Task: estimate the PBE0-D3(BJ)//ωB97X-D3(BJ) result for the gas-phase ion-pair formation e⁻ + HfEtCl2 → HfCl2⁻ + C2H5⁺ + e⁻ (remark: not checked against measurements).
Answer: thermochemical threshold energy at 0 K 9.82 eV

Task: estimate the transition-state theory on RPBE//r2SCAN+rVV10 result for the ligand transfer F* + HCl → Cl* + HF, which hands Cl to a top Hf atom (originally bonded to 6 F) on amorphous-phase HfF4 (1.39 nm² cell) (remark: r2SCAN+rVV10 missed its lab check on barriers; one site of one small amorphous model; the products lie above the transition state).
Answer: log10 of the rate of crossing the barrier in s⁻¹ (from the gas at 1 Torr, per free site, 150 °C) -4.3, log10 of the rate of crossing the barrier in s⁻¹ (from the gas at 1 Torr, per free site, 250 °C) -3.0 and log10 of the rate of crossing the barrier in s⁻¹ (from the gas at 1 Torr, per free site, 350 °C) -2.2

Q: What does r2SCAN + spin-orbit coupling give for LaCoSi3 [I4mm, no. 107] (r2SCAN structure)?
A: The mean Fermi velocity is 5.36 ×10⁵ m/s.

Task: estimate the HSE06 hybrid DFT result for the Cr_W-V_S defect pair in a free-standing 2H-WS2 monolayer (remark: not checked against measurements).
Answer: binding energy (positive if they attract) (between neutral defects) 0.40 eV

Q: What does ωB97M-V/SMD//B3LYP-D4 give for the cleavage of the Ga–P bond by HF in water for the Ga(OH)2(H2O)-PH2 cluster model of GaP (2 further explicit waters, etchant at 1 mol/L, a path on which the metal first binds the new group) (remark: this method missed its lab check; includes the metal's uptake of water; the metal may hold too few waters)?
A: The electronic energy of the reactant complex relative to the separated reactants is -64.9 kJ/mol, the electronic energy of the first transition state relative to the separated reactants (Ga-F forms, Ga-O breaks and 2 H transfers) is -31.4 kJ/mol, the electronic energy of the first intermediate relative to the separated reactants (with the bond whole and a new group other than water on the metal) is -89.1 kJ/mol, the electronic energy of the second transition state relative to the separated reactants (H transfer) is -8.9 kJ/mol, the electronic energy of the second intermediate relative to the separated reactants (with the bond whole and a new group other than water on the metal) is -67.3 kJ/mol and the electronic energy of the third transition state relative to the separated reactants (Ga-P breaks) is -68.7 kJ/mol.

Q: What does LAK on r2SCAN geometries give for Nb-substituted beta-Ga2O3 (C2/m, Ga-site fraction 2.5%, dopant concentration 9.5×10²⁰ cm⁻³) (periodic array of neutral dopants, site beside 6 O, at the undoped r2SCAN lattice, site symmetry m, no spin-orbit coupling) (remark: the same calculation in HSE06 missed its lab check; dopant states pin the Fermi level, so the carrier count is an estimate)?
A: The optical effective mass along a (undoped host with as many electrons in rigid bands) is 0.376 m_e, the optical effective mass along b (undoped host with as many electrons in rigid bands) is 0.371 m_e and the optical effective mass normal to a and b (undoped host with as many electrons in rigid bands) is 0.363 m_e.

Q: What does DFT (PBEsol) give for In grain boundary diffusion along the Σ9 (221)[1-10] symmetric tilt boundary in fcc Cu (remark: the same calculation in r2SCAN missed its lab check)?
A: The migration barrier of the pair of substitutional In and a vacancy on Cu sites (along [1-10]) is 0.87 eV and the migration barrier of the In interstitial or interstitialcy (along [1-10]) is 0.53 eV.

Q: What does RPBE//rev-vdW-DF2 give for the reaction CHNH(a) → HCN(a) + H(a) on RhSi(011) in the MnP structure with Si termination (axes b < a < c)?
A: The activation barrier from the adsorbed reactant is 1.47 eV.

Task: estimate the DFT (PBEsol) result for the band of the bend of OH bonded to two Hf (the 2nd highest in wavenumber of 3 such; 4 modes per cell) at the reacting site before the step O-H* + HfCl4 → O-HfCl3* + HCl on (001) facet of monoclinic HfO2 hydroxylated to 7.6 bridging OH sites per nm² (1.1 nm² cell) (remark: not checked against measurements; rough, from few k-points).
Answer: infrared intensity (per cell, summed over both in-plane directions) 1400 km/mol

Task: estimate the HSE06 hybrid DFT result for a Ca-on-Ge substitution (Ca_Ge) in zinc-blende Ge0.5Si0.5 (remark: not converged with the cell's size; a charge may not be stable).
Answer: transition level above valence band (0/-1) 0.35 eV, transition level below conduction band (0/-1) 0.74 eV, transition level above valence band (-1/-2) 0.57 eV and transition level below conduction band (-1/-2) 0.52 eV

Q: What does scalar-relativistic Hartree-Fock give for a two-atom system of uncharged Al and Os in free space (lowest electronic state found, relative to the separate atoms) (remark: not checked against measurements)?
A: The interaction energy (0.25 Å apart) is 9280.5 eV, the interaction energy (0.3 Å apart) is 5913.9 eV, the interaction energy (0.35 Å apart) is 3966.5 eV, the interaction energy (0.4 Å apart) is 2766.2 eV, the interaction energy (0.45 Å apart) is 1973.3 eV and the interaction energy (0.5 Å apart) is 1426.9 eV.

Task: estimate the PBE0-D3(BJ) result for gaseous [Mg(vinyl)2]2.
Answer: shortest Mg-C distance (centre to ligand) 2.072 Å, longest Mg-C distance (centre to ligand) 2.312 Å, intrinsic atomic orbital charge on the central Mg 1.46 e, Bader charge on the central Mg 1.63 e and distance between the two central atoms 2.883 Å

Task: estimate the r2SCAN on r2SCAN+rVV10 geometries result for a surface Ir atom (bonded to H and 9 Ir; 0.1 Å above the adsorbate-free surface's top heavy atom) beside the adsorbed product of the step H2O → OH* + H* (H2O dissociates at a bond to H) on clean Ir(111) (coverage 0.98 per nm²) (remark: the product may have lower forms).
Answer: Bader charge of Ir (ground state) -0.03 e and Bader charge of Ir (with the core hole, counting its charge) -0.21 e

Q: What does r2SCAN meta-GGA give for a vacancy of Zn in zinc-blende ZnS [F-43m] (in its lowest form at each charge) (remark: not checked against measurements)?
A: The transition level above valence band (0/-2) is 0.38 eV, the pressure coefficient of the transition level's height above the valence band (0/-2) is -30 meV/GPa and the pressure coefficient of the transition level's depth below the conduction band (0/-2) is 88 meV/GPa.

Q: What does r2SCAN-D4/SMD//B3LYP-D4 give for Si(OH)3-OSiH3 + NH4⁺/F⁻ (aqueous Si–O cleavage, SiO2 cluster model) (3 further explicit waters, etchant at 1 mol/L, its parts already together, associative path) (remark: this method missed its lab check)?
A: The Gibbs energy of the reactant complex relative to the separated reactants (25 °C) is 1.1 kJ/mol, the Gibbs energy of the first transition state relative to the separated reactants (Si-F forms, 25 °C) is 34.5 kJ/mol, the Gibbs energy of the intermediate relative to the separated reactants (adduct, 25 °C) is 16.9 kJ/mol, the Gibbs energy of the second transition state relative to the separated reactants (Si-O breaks, 25 °C) is 53.0 kJ/mol and the Gibbs energy of the product complex relative to the separated reactants (25 °C) is 14.1 kJ/mol.

Task: estimate the r2SCAN with HSE06 band edges result for In on Hf's site in HfZrO4 [P21] (an ordered alloy, with the pure elements as reservoirs) (remark: not checked against measurements).
Answer: formation energy with Fermi level in mid gap 6.14 eV and most stable charge with Fermi level in mid gap -1 e

Q: What does r2SCAN+rVV10 give for wurtzite AlN with Hf on 4.17% of the cation sites and C on 4.17% of the anion sites (stress-free, one quasi-random Al46Hf2C2N46 cell) (remark: not checked against measurements)?
A: The lattice constant a is 3.139 Å and the lattice constant c is 4.960 Å.

Q: What does RPBE-D3//r2SCAN+rVV10 give for HfCp2Me2 adsorbed on bare Cu2O(111) (coverage 0.81 per nm², intact) (remark: not checked against measurements; the surface is metastable, as it has a lower form; at best metastable, as a reacted form is lower in r2SCAN+rVV10)?
A: The adsorption energy (negative if bound) is -1.93 eV.

Task: estimate the LC-ωPBE-D3(BJ)/SMD//B3LYP-D4 with no outer waters result for the aqueous-phase conversion of [Sc(H2O)7]³⁺ to [Sc(HPO4)(H2O)5]⁺ by uptake of HPO4²⁻ and loss of 2 H2O (ligand, in any protonation state: phosphate) (remark: the same calculation in ωB97M-V/SMD missed its lab check; the method's mean absolute error on like measurements is 8.8 log units).
Answer: log10 of the binding constant at 25 °C 23.8

Q: What does PBE0-D3(BJ)//ωB97X-D3(BJ) give for the gas-phase proton-transfer reaction Pt(CH3)2(CO)2 + HCl → Pt(CH3)Cl(CO)2 + CH4 (remark: the same calculation in ωB97M-V missed its lab check on activation energies)?
A: The activation enthalpy at 298 K (from separated reactants, singlet path) is 73.8 kJ/mol.

Q: What does r2SCAN meta-GGA give for Mo/Si-terminated A15 Mo3Si(100) under a thin melt-quenched SiO2 layer (layer of 38 atoms per nm², mean of 2 samples, 95 Å² surface cell) (remark: a learned potential made the layer)?
A: The mean Mo-O bond length between added atoms and the substrate is 2.19 Å, the mean Mo-Si bond length between added atoms and the substrate is 3.06 Å and the mean Si-O bond length between added atoms and the substrate is 1.77 Å.

Task: estimate the harmonic transition-state theory on rev-vdW-DF2 result for the surface reaction Mo(CO)₃(ads) → Mo(CO)₂(ads) + CO(ads) on Mo/N-terminated β-Mo₂N(001) (remark: this method missed its lab check on barriers; the saddle has no imaginary mode on a rigid slab).
Answer: log10 of the forward rate constant in s⁻¹ (200 °C) 10.1, log10 of the forward rate constant in s⁻¹ (300 °C) 10.6 and log10 of the forward rate constant in s⁻¹ (400 °C) 10.9

Task: estimate the rev-vdW-DF2 result for the reaction Mo(CH3NCH2)* → Mo* + CH3NCH2* on Si-terminated tetragonal MoSi2(112) (remark: this method missed its lab check; no saddle was found on the path).
Answer: energy of the proposed path's top above the adsorbed reactant 1.45 eV

Q: What does transition-state theory on rev-vdW-DF2//r2SCAN+rVV10 give for the reaction HfCl4 → HfCl3* + Cl* at a full inhibitor layer of diethyl sulfide (bound by Et2S → C2H5S* + C2H5*; 2.5 per nm²), less one molecule per cell, on clean Ru(0001) (1.57 nm² cell, gas at 10 Pa) (remark: not checked against measurements; an unconfirmed saddle; the product can fall back, so it assumes a further step that takes 1 s; with estimated vibrations)?
A: The log10 of the net rate per site in s⁻¹, ignoring competing reactions (150 °C) is 1.1, the log10 of the net rate per site in s⁻¹, ignoring competing reactions (250 °C) is 1.0 and the log10 of the net rate per site in s⁻¹, ignoring competing reactions (350 °C) is 0.9.

Q: What does r2SCAN+rVV10 give for a Si atom (in Cl5Si2; bonded to 3 Cl and Si) of the adsorbed product of the step O-H* + Si2Cl6 → O-Si(SiCl3)Cl2* + HCl (SiCl3 = trichlorosilyl) on hydroxylated α-Al2O3(0001) termination with 15.3 μ-OH/nm² (coverage 0.73 per nm²) (remark: the product may have lower forms)?
A: The shortest bond length Si-Cl is 2.05 Å, the longest bond length Si-Cl is 2.11 Å, the bond length Si-Si is 2.41 Å and the height above the adsorbate-free surface's top heavy atom is 2.9 Å.

Q: What does r2SCAN meta-GGA give for interstitial Na at the C core of the basal 30° Shockley partial in SiC [P63mc] (4H polytype, Burgers vector 1/3⟨1-100⟩, line along ⟨11-20⟩, glide plane (0001), core structure: glide set, with its core atoms paired along the line, one defect per 12.3 Å of line) (remark: not checked against measurements)?
A: The transition level above the bulk valence band (+1/-1, at the core) is 1.75 eV.

Q: What does ωB97M-V//ωB97X-D3(BJ) give for gaseous Rh(C2Me2) (name: (2-butyne)rhodium) (remark: not checked against measurements)?
A: The adiabatic electron affinity is 0.32 eV.

Task: estimate the HSE06-D3(BJ)//r2SCAN+rVV10 result for the reaction N-H* + SiH2I2 → N-SiH2I* + HI on amorphous Si3N4, surface groups: 4.3 NH2/nm² + 4.3 NH/nm² (1.16 nm² cell) (remark: r2SCAN+rVV10 missed its lab check on barriers; its edge-sharing tetrahedra may be unusually reactive; one patch of a glass that a learned potential made; the slab has a lower form).
Answer: transition-state energy (relative to the separated reactants) -0.91 eV

Task: estimate the PBE0-D3(BJ)//ωB97X-D3(BJ) result for the gas-phase dissociative ionization e⁻ + Zr(NEt2)2 → Zr(NEt2)⁺ (rearranged) + NEt2 + 2 e⁻ (remark: not checked against measurements; a ground state's spin is unsure).
Answer: thermochemical threshold energy at 0 K 9.17 eV

Q: What does PBE0-D3(BJ)//ωB97X-D3(BJ) give for the reactant complex of the gas-phase reaction HfCp2Cl2 + B(OH)(OSiH3)2 → Hf(OB(OSiH3)2)Cp2Cl + HCl (singlet; second reactant: a molecular model of boron's hydroxyl; surface modeled: silica) (remark: not checked against measurements)?
A: The enthalpy at 298 K relative to the separated reactants is -31.6 kJ/mol.

Q: What does optB88-vdW//rev-vdW-DF2 give for the dissociation of adsorbed CH3CH(CH)NCHCH into adsorbed CH3C(CH)NCHCH and H on Ni/Si-terminated NiSi(010) (b < a < c setting) (remark: not checked against measurements)?
A: The reaction energy (each species adsorbed separately) is -0.24 eV.

Task: estimate the PBE0-D3(BJ) result for the gas-phase reaction [GaH2(NEt2)]2 → 2 GaH2(NEt2) (remark: not checked against measurements).
Answer: dissociation enthalpy at 298 K 189.8 kJ/mol and reaction entropy at 298 K and 1 bar 226 J/(mol K)